## FeCoNi2 [Pmm2, No. 25]
MACE-MPA-0 (machine-learned potential) results
energy of formation: -0.1 eV per atom

## Ta4ZrN5 [P-6m2, No. 187]
DFT (r2SCAN) results
density of states within about 0.2 eV of the Fermi level: 0.209 states/eV per atom

## titanium mononitride (TiN)
DFT (r2SCAN) results
remark: without LO-TO splitting
top optical phonon: 522 cm⁻¹

## Mg4PbP2Sb2 [P4/mmm, No. 123]
r2SCAN+D3(BJ) results
remark: doubtful: it includes the strain energy of another functional's geometry
energy of formation: -0.3 eV per atom

## Ba2ZrTiO6 [Fm-3m, No. 225], under uniaxial strain of -2.4% in the [001] direction
rigid-ion Morse (force field) results
volume: 14 Å³ per atom

## La2LuAlO6 [C2/m], -1.2% uniaxial strain along [010]
DFT (r2SCAN) results
lattice constant a: 9.735 Å
lattice constant b: 5.549 Å
lattice constant c: 5.692 Å
density: 7.534 g/cm³
mean distance to the nearest neighbour: 2.037 Å
shortest distance from O to its first shell of neighbours: 1.899 Å

## TaW5CN5 [P3m1], on the lattice of TaNb5CN5
DFT-PBEsol results
density of states within about 0.4 eV of the Fermi level: 0.521 states/eV per atom

## Hf2WTiO8 [Cmmm, No. 65]
PET-OMat-S (machine-learned potential) results
volume: 12 Å³ per atom